We ran HSE06 ΔSCF on r2SCAN geometries on an In atom (neighbours O at 2.02, 2.03, 2.18, 2.22 and 2.28 Å; nearest metal In at 3.23 Å; 2.66 Å from the defect) at interstitial H (charge +1; as a hydroxyl; nearest metals Zn at 2.4 Å, In at 2.7 Å, In at 2.7 Å, Zn at 2.9 Å and Zn at 3.0 Å) in amorphous In-Ga-Zn oxide (In:Ga:Zn = 2:1:3) (remark: not checked against measurements; a learned potential made the glass; without the cell's charged background, about 0.2 eV higher per unit of positive charge) and found that its core-electron binding energy shift ΔCEBE of In 3d from the In mean in the defect-free film is 0.11 eV.
We ran r2SCAN on HSE06 geometries on the (Ba_Hf–V_O) defect complex in monoclinic hafnium oxide (P21/c) (charge +1, spin 1/2, on the O site with 3 Hf at a mean 2.08 Å, about C1 symmetry, nucleus: Hf with 7 O at 2.05 to 2.19 Å, 2.07 Å from the atom with the most spin) (remark: this charge is never the stable one) and found that its integrated spin magnetization in the atom's Voronoi volume is -0.019 electrons.
We ran rev-vdW-DF2 on CH2CHCHC adsorbate on Al/Cu-terminated θ-phase CuAl2(101) (remark: the surface itself rearranges) and found that its smallest bond length between C of the adsorbate and Al of the surface is 1.99 Å, its smallest bond length between C of the adsorbate and Cu of the surface is 2.29 Å, its longest C-C bond length in the adsorbate is 1.49 Å and its longest intra-adsorbate C-H bond length is 1.11 Å.
When Zn–O cleavage by HBr(aq) in Zn(OH)(H2O)2–OZn(OH)(H2O)2 (In, Ga, Zn or Sn oxide model cluster, e.g. for IGZO or ITO) (3 additional explicit water molecules, 1 M preassociated etchant, incoming ligand binds to the metal first) is calculated with B3LYP-D4/C-PCM (remark: this method missed its lab check; the metal has fewer neighbors than in many solids, so may react far more easily than its film; the metal may hold too few waters; ωB97M-V's barriers on metals are below measured ones; forms with a further bridge, which can be much lower, were left out), the Gibbs free energy increase at 25 °C between the two points that define the ωB97M-V barrier is 32.5 kJ mol⁻¹.
When the reaction SiH2CH3* → SiH(CH3)* + H* (decomposition of an adsorbed fragment; the group's H moves to a surface Ge atom that is three or more bonds from its site, and its Si atom bonds to a surface Ge atom that is two bonds from its site) at the two atoms of one dimer (Ge-SiH2CH3 and Ge-H) on Ge monolayer on Si(001)-(2×1), bare except at the reaction site (slab model with a 2.36 nm² lateral cell) is calculated with r2SCAN+rVV10 (remark: not checked against measurements; a state with two lone dangling bonds may have a lower, spin-polarized form; the reference surface relaxed to a lower form), the energy of the products relative to the reactants is 0.10 eV.
We ran rev-vdW-DF2 on surface-bound Hf(CH3O)(CH3) on (210)-oriented HfSi (silicon termination, axial lengths b < c < a) and found that its sum of net atomic Bader charges over the adsorbate is 0.04 e, its ΔΦ_ads at an area of 1.07 nm² per adsorbate is -0.93 eV and its highest harmonic vibrational frequency of the adsorbate is 2979 1/cm.
We ran r2SCAN+rVV10 on a C atom (in a molecule with no bond to the surface; bonded to 2 H, C and P) of intact adsorbed BuPO3H2 on α-cristobalite SiO2(101) surface with 2.4 OSi(CH3)3 and 2.4 OH groups per nm² (adsorbed at an areal density of 0.61/nm²) (remark: one of several forms of this termination) and found that its bond distance R(C–H) is 1.09 Å, its bond length d(C-C) is 1.53 Å, its bond distance R(C–P) is 1.79 Å and its height relative to the topmost heavy atom of the surface before adsorption is 0.8 Å.
When an O atom (bonded to 3 Zn; 2.97 Å from the defect) at an O vacancy with one H 4.0 Å away (charge -1; as H on metal; the missing O was bonded to 2 Ga and 2 Zn; the metals nearest to the vacant site are Ga at 1.3 Å, Zn at 1.8 Å, Zn at 2.0 Å, Zn at 3.1 Å and Ga at 3.6 Å) in In-Ga-Zn oxide (amorphous, 1:3:6 metal atomic ratio) is calculated with LAK on r2SCAN geometries (remark: such values missed their lab check; a learned potential made the glass; metals trap two of the electrons, and in HSE06 such forms are almost never as stable as charge +1; includes a lasting rearrangement of the glass), the C_Q(¹⁷O) is 3.93 MHz.
When gaseous GaMe3(py) (name: trimethyl(pyridine)gallium) is calculated with ωB97X-D3(BJ), the Ga partial atomic charge (Hirshfeld) is 0.39 e, the charge per CH3 ligand (Hirshfeld) is -0.23 e and the Hirshfeld charge on the coordinated pyridine is 0.29 e.
We ran rev-vdW-DF2 on a 3-atom Ru cluster on Si(111), with one H on each top Si atom (lowest form found, including any reaction with the surface) (remark: the same calculation in r2SCAN+rVV10 missed its lab check; an atom lies within the surface; the lowest form lies wholly beneath the top layer; it reacts with the surface, and a lower structure may well be missing) and found that its Eb/n relative to isolated adatoms (positive = attractive) is 0.72 eV.
When NH3-promoted Si–N hydrolysis of the silicon nitride model cluster Si(OH)3-NHSi(OH)3 in water (3 additional explicit H₂O, etchant at 1 mol L⁻¹, associative reaction path) is calculated with PBE0-D3(BJ)/SMD//B3LYP-D4 (remark: this method missed its lab check), the reactant-complex free energy at 25 °C, referenced to the free reactants is 1.2 kJ mol⁻¹, the Gibbs energy of activation for TS1 measured from the separated reactants (Si-O formation and H transfer, 25 °C) is 52.1 kJ mol⁻¹, the relative free energy ΔG of the adduct IM1 at 25 °C (separated reactants taken as zero) is 38.3 kJ mol⁻¹, the G(TS2) − G(separated reactants) for H transfer at 25 °C is 53.1 kJ mol⁻¹, the relative free energy at 25 °C of the adduct formed as the second intermediate, with the sum of the isolated reactants set to zero is 16.5 kJ mol⁻¹ and the Gibbs free energy of TS3 (Si-N bond cleavage) relative to the separated reactants at 25 °C is 20.7 kJ mol⁻¹.
We ran r2SCAN on the 4H polytype of SiC (P6₃mc) with cadmium substituted for 6.25% of its silicon atoms (3.0×10²¹ dopants per cm³) (periodic neutral doping, h-site next to 4 C atoms, host r2SCAN lattice, site symmetry 3m) (remark: not checked against measurements; another form is close in energy, and other methods may prefer it) and found that its mean radius R1 of the first coordination shell of Cd is 2.136 Å, its distance from Cd to its closest neighboring atom is 2.103 Å, its longest first-neighbour distance around the cadmium atom is 2.147 Å, its distance of Cd from the ideal lattice position is 0.04 Å, its magnetic moment per impurity atom is 0.32 Bohr magnetons and its average distance from the original host atom to its nearest neighbors before substitution is 1.888 Å.